When Bi₂SeS₂ (space group R-3m, #166) (temperature: 900, carriers: holes, doping: 19) is calculated with DFT (r2SCAN), the AMSET hole mobility along the second-best axis at 900 K is 4 cm² V⁻¹ s⁻¹, the Fröhlich scattering fraction for holes in the impurity-free crystal at 900 K is 86 %, the 1/τ_POP (holes, pure crystal, 900 K) is 425.4 per ps, the μp from AMSET at 900 K and 10¹⁹ holes/cm³ is 3 cm² V⁻¹ s⁻¹, the AMSET electrical conductivity at 900 K for a hole concentration of 10¹⁹ cm⁻³ is 22 S/cm and the (S²σ)_max for hole doping along the highest-PF axis (AMSET, T = 900 K) is 16.9 μW/(cm K²).
When Ta₅Fe₆GeSb₄ (space group R3m, #160) is calculated with DFT (r2SCAN), the formation enthalpy is -0.12 eV/atom.
When ScSiB (space group P-6m2) is calculated with r²SCAN+rVV10, the volume is 12.9 A^3/atom.
When Pd6Ag2P (space group Fm-3m) is calculated with DFT (r2SCAN), the volume is 16.0 A^3/atom.
When Ca2YTe3 (space group P-3m1) is calculated with DFT (r2SCAN), the density is 4.88 g/cm^3, the signed distance to the hull of all other phases (positive above) is 11 meV atom⁻¹, the cohesive energy is 4.31 eV/atom and the Fermi-level density of states is 0.23 per eV per atom.
We ran a fit to the RPA's screening (on r²SCAN's bands) on Zn₂GeSiN₄ (space group P2₁, #4) and found that its range-separation parameter of the model dielectric function is 1.43 Å⁻¹.
When ZnBe₁₅O₁₆ (space group P3m1, #156) is calculated with hybrid DFT (HSE06), the calculated bandgap energy is 7.93 eV.
When the (102) surface of Rh2Te (space group I4/mmm) is calculated with DFT (r2SCAN), the surface energy γ is 0.99 J/m2.
When KTiAs (space group P4/nmm, #129) is calculated with DFT (r2SCAN), the volume is 32.9 A^3/atom.
We ran DFT (r2SCAN) on AlB₃O₆ (space group Pnma, #62) and found that its volume is 10.8 A^3/atom.
We ran DFT (r2SCAN) on TlAuTe (space group Pbca) and found that its formation enthalpy is -0.25 eV/atom.
When Ba3SrNiO5 (space group P4/nmm) is calculated with r²SCAN+U, the volume is 18.0 A^3/atom.
We ran Boltzmann equation in PET-MAD, on a structure that the potential relaxed and DFT didn't on Zn₃WN₄ (space group Pmn2₁, #31) (temperature: 300) and found that its relative coherence contribution to the lattice thermal conductivity at room temperature (BTE, machine-learned potential) is 0.40 %, its relative contribution of four-phonon processes to the scattering of heat-carrying modes at room temperature, from the Boltzmann transport equation with a machine-learned potential is 8.6 %, its MLIP-BTE mean free path Λ50 at 50% thermal conductivity accumulation at room temperature is 250.0 nm, its a-axis lattice thermal conductivity at room temperature (BTE, machine-learned potential) is 45.50 W/(m K), its κL along b at room temperature (BTE, MLIP) is 41.27 W/(m K) and its κL along c at room temperature (MLIP-BTE) is 46.66 W/(m K).
We ran hybrid DFT (HSE06) on CaScTa₂O₃N₃ (space group R3, #146) and found that its calculated bandgap energy is 3.64 eV.
When Sr₂La (space group P4/nmm, #129) (spin-orbit: if heavy) is calculated with r²SCAN with the coupling to phonons, the r2SCAN electronic specific heat coefficient γ, including any spin-orbit correction is 13.54 mJ/(mol K²).
When CoNiBe₆ (space group P4/mmm, #123) is calculated with DFT (r2SCAN), the formation enthalpy is -0.20 eV/atom.
We ran DFT (r2SCAN) on Cs₆TlGaSb₄ (space group Cm, #8) and found that its magnetization M is 0.00 μB/atom.
We ran Boltzmann equation in r²SCAN on ScAlO₃ (space group P6₃cm, #185) (temperature: 300) and found that its average κL (r2SCAN, 300 K) is 17.4 W/(m K), its lowest directional κL at room temperature (r2SCAN, phonon BTE) is 17.17 W/(m K), its anisotropy factor κ_lat(max)/κ_lat(min) at room temperature from the BTE with the r2SCAN meta-GGA is 1.05, its r2SCAN BTE mode-averaged phonon linewidth normalized by frequency at room temperature is 1.20 % and its wave-like tunneling fraction of the lattice thermal conductivity at room temperature from the Boltzmann transport equation with r2SCAN is 6.00 %.
When the (001) NbSe₂I₂ surface (space group C2/m, #12) is calculated with r²SCAN+rVV10, the IP is 5.42 eV.
When Ra₄Ba₄PtHf₇O₂₄ (space group P-43m, #215) is calculated with r²SCAN+rVV10, the volume is 14.5 A^3/atom.
When Mo₃Pd₄ (space group R-3, #148) is calculated with r²SCAN, from the Fermi surface, the average plasma frequency is 2.74 eV.
When Gd2Si2O7 (space group P21/c) is calculated with DFT (r2SCAN), the bulk modulus is 113 GPa.
When the (101) surface of Ag3CuSi2Te6 (space group P1) is calculated with r²SCAN+rVV10 (remark: may be polar), the surface energy γ is 0.43 J/m2.
We ran DFT (r2SCAN) on the (0001) surface of Hf3AlB8 (space group P6/mmm) and found that its surface energy γ is 1.36 J/m2.